Mn-V-Fe-Pd compound MnVFe<sub>16</sub>Pd<sub>6</sub> (space group Fmmm, No. 69) by PBEsol (remark: doubtful: the cell and its end members may not have kept one structure) -> mixing energy relative to MnFe<sub>8</sub>Pd<sub>3</sub> and VFe<sub>8</sub>Pd<sub>3</sub> in the Pmmm structure 7.335 meV atom⁻¹